Computed values

- (0001)-oriented hexagonal Bi₃Se₃O surface (P6₃/m, #176), film thickness 9.0 Å: GAM (remark: doubtful: it includes the strain energy of another functional's geometry) surface energy 0.11 J/m2
- W3Mo (Fm-3m), neutral W vacancy (next to 8 W), 32-atom cell, Mo-rich: HSE06 (remark: doubtful: it includes the strain energy of another functional's geometry) formation energy 4.09 eV
- Al3P2As (P21), Si substituting for P (site 2 of 2), 1 in 16: r2SCAN theoretical widest gap near the Fermi level 1.850 eV, theoretical gap between filled and empty levels 0.000 eV
- GaAl3B2As6 (P3m1), Sn substituting for As (site 6 of 6), 1 in 18: r2SCAN+D3(BJ) substitution energy 2.15 eV
- hexagonal V₂WB₆ (P6/mmm, #191): r2SCAN formation energy -0.54 eV/atom
- (110)-oriented tetragonal Ti₂Nb₂CN₃ surface (P4/mmm, #123), film thickness 4.3 Å: r2SCAN+D3(BJ) surface energy 1.88 J/m2
- tetragonal La₄In₂O (I4/mmm, #139), neutral O-site vacancy (V_O), supercell of 35 atoms: r2SCAN density of states within about 0.4 eV of the Fermi level 0.819 states/eV per atom
- cubic V₂MoCr (Fm3̄m, #225): PBEsol (remark: without LO-TO splitting) highest zone-center phonon frequency 309 cm-1
- monoclinic TiTaCo₂Al₂Ni₂ (Cm, #8): MACE-MPA-0 (machine-learned potential) bulk modulus 163 GPa
- Pd3Ag7 (P-1), Pt substituting for Ag (site 3 of 4), 1 in 21: r2SCAN+SOC density of states within about 0.4 eV of the Fermi level 0.297 states/eV per atom
- cubic Rb₂TcCl₆ (Fm3̄m, #225), Br atom occupying a Cl lattice site (Br_Cl), sublattice concentration 1/24: vdW-DF2 density of states within about 0.4 eV of the Fermi level 0.879 states/eV per atom
- tetragonal Ta₂Nb₂Mn (I4/mmm, #139), neutral Ta-site vacancy (V_Ta), supercell of 25 atoms: r2SCAN mean outward shift of the defect site's first shell of neighbours -0.009 Å, largest shift of a host atom 0.170 Å
- NbRh₂Al, (110)-cut slab, approximately 8 Å thick: HSE06 work function 4.55 eV
- tetragonal Zr₂IrPt₃Si₄ (P4̄m2, #115), neutral Pt-on-Ir antisite (Pt_Ir), supercell size: 40 atoms, reference: pure elements: r2SCAN formation energy 0.50 eV
- hexagonal Zr₃Ti₃Ge₂Si (P6̄2m, #189): PET-OMat-S (machine-learned potential) lowest optical phonon at the zone centre (negative if imaginary) 136.0 cm⁻¹
- (110)-oriented monoclinic Ta₂S₃ surface (P2₁/m, #11), film thickness 5.7 Å: r2SCAN mean distance to the nearest neighbour 2.431 Å, distance between the film's outermost nuclei 4.935 Å, shortest distance between two atoms 2.362 Å
- La4NS3Cl3 (P63mc), C substituting for N, 1 in 4: r2SCAN net spin moment of the cell 1 μB, largest spin moment on one atom 0.581 μB
- Hf3Ti2Se10 (P-3m1), I substituting for Se (site 3 of 5), 1 in 30: rVV10 density of states within about 0.4 eV of the Fermi level 0.329 states/eV per atom
- tetragonal Nb₄N₅ (I4/m, #87): TASK density of states within about 0.4 eV of the Fermi level 0.205 states/eV per atom
- triclinic NaCuZr₂F₁₁ (P1̄, #2), neutral F-site vacancy (V_F) (site 5 of 6), supercell of 30 atoms: r2SCAN0 (remark: doubtful) theoretical widest gap near the Fermi level 3.076 eV
- FeAgPd5Cu2 (Fmm2): EAM (force field) bulk modulus 162 GPa
- (010)-oriented monoclinic IrSi surface (P2₁/c, #14), film thickness 20.5 Å: rev-vdW-DF2 density of states within about 0.2 eV of the Fermi level 0.202 states/eV per atom
- Cu2GeSSe2 (Cmc21), (100) surface, 5.8 Å film: HSEsol+SOC (remark: doubtful: it includes the strain energy of another functional's geometry) surface energy 0.24 J/m2
- monoclinic Au₂Zn₂Al (P2/c, #13): HISS density of states within about 0.4 eV of the Fermi level 0.238 states/eV per atom
- LiAlH4 (I41/a): N12 theoretical widest gap near the Fermi level 3.965 eV, theoretical gap between filled and empty levels 3.965 eV
- orthorhombic LaZn₄ (Cmcm, #63), neutral Zn-site vacancy (V_Zn) (site 1 of 3), supercell of 30 atoms: r2SCAN density of states within about 0.4 eV of the Fermi level 0.584 states/eV per atom
- (101̄0)-oriented trigonal Sn₂NiF₆ surface (P3̄, #147), film thickness 5.1 Å: PBEsol+U (remark: doubtful: it includes the strain energy of another functional's geometry) surface energy 0.39 J/m2
- tetragonal AgGa₂Se₄ (I4̄, #82), Cd atom occupying a Ga lattice site (Cd_Ga) (site 2 of 2), sublattice concentration 1/10: PBEsol density of states within about 0.4 eV of the Fermi level 0.634 states/eV per atom
- Co5Cu2 (R-3m), Ag substituting for Cu, 12.5% Ag: PBEsol density of states within about 0.4 eV of the Fermi level 0.921 states/eV per atom, spin polarisation near the Fermi level -59.99 %, net spin moment of the cell 31.91 μB, largest spin moment on one atom 1.654 μB
- monoclinic Na₄NiPdCr₂F₁₄ (C2/m, #12): HSE06 (remark: doubtful: it includes the strain energy of another functional's geometry) energy of mixing from Na2NiCrF7 and Na2PdCrF7 in the Imma structure 36.43 meV/atom
- trigonal Y₃CuAl₃Si₂ (P31m, #157), Sn atom occupying an Al lattice site (Sn_Al), sublattice concentration 1/9: LDA density of states within about 0.4 eV of the Fermi level 0.395 states/eV per atom
- orthorhombic TiTaMo₄ (Cmmm, #65): PET-OMAD-S (machine-learned potential) formation energy -0.17 eV/atom